NbS3-I, Mn-for-Nb substitution (Mn_Nb) (site 2 of 2), 1 out of 8 | r2SCAN+rVV10 | lattice constant a: 5.027 Å | lattice constant b: 6.797 Å | lattice constant c: 9.140 Å | mean distance from the doped site to its 8 nearest neighbours: 2.643 Å | change in volume per atom: 0.815 %
IrMn2N [No. 187], (11-20) slab, film thickness 9.2 Å | DFT-PBEsol (remark: doubtful) | density of states within about 0.2 eV of the Fermi level: 0.929 states/eV per atom | spin polarisation near the Fermi level: 6.57 % | largest spin moment on one atom: 2.561 μB
cubic PdSe2 | BEEF-vdW | density of states within about 0.4 eV of the Fermi level: 0.593 states/eV per atom
GaHPRb [No. 156], (11-20) slab, film thickness 7.9 Å | DFT (r2SCAN) | electron affinity: 1.9 eV
Ag2CaSr [No. 123] | PET-MAD-S 1.6 (machine-learned potential) | shear modulus (Hill average): 15.72 GPa | Young's modulus (Hill average): 41.47 GPa | elastic constant C11: 54.06 GPa | elastic constant C12: 29.21 GPa | elastic constant C13: 29.59 GPa | elastic constant C33: 60.36 GPa
Pt3SeTe5 [No. 157], neutral missing Te atom (v_Te) (site 2 of 2), 27-atom cell, μi = μi(pure element) | WC (remark: doubtful: it includes the strain energy of another functional's geometry) | formation energy: 2.4 eV
Br4Cl2NiRb2 [No. 139], (101) slab, film thickness 5.8 Å | DFT (r2SCAN) | computed smallest direct gap: 0.652 eV
GeSi3Sn6 [No. 1], neutral Si antisite on the Sn site (Si_Sn) (site 4 of 6), 30-atom supercell | DFT (LDA) | density of states within about 0.4 eV of the Fermi level: 0.153 states/eV per atom
Pb2Si [No. 225] | DFT (r2SCAN) | volume: 30 Å³ per atom
ZrTe [P-6m2], Mn substituting for Zr, 1 in 18 | DFT (r2SCAN) | substitution energy: 2.0 eV
alpha-BeBr2, Se-for-Br substitution (Se_Br), with 12.5% selenium | r2SCAN+rVV10 | computed widest gap near the Fermi level: 3.916 eV | computed gap between filled and empty levels: 1.365 eV
LuH2O2Cl [P21/m], (010) surface, 6.9 Å film | DFT-PBEsol | electron affinity: 2.6 eV
IrO4Rb3 [No. 139], Pt-for-Ir substitution (Pt_Ir), 1 out of 4 | hybrid DFT (HSE06) | computed widest gap near the Fermi level: 1.558 eV | computed gap between filled and empty levels: 1.558 eV | largest spin moment on one atom: 1.105 μB
CdO [Fm-3m], Se substituting for Cd, 1 in 16 | DFT (r2SCAN) | density of states within about 0.4 eV of the Fermi level: 0.066 states/eV per atom
TaMoSe4 [Pmma], sheet, 3 layers | r2SCAN+D3(BJ) | density of states within about 0.2 eV of the Fermi level: 0.533 states/eV per atom
LaY2In3 [P4/mmm] | hybrid DFT (HSE06) | density of states within about 0.4 eV of the Fermi level: 0.443 states/eV per atom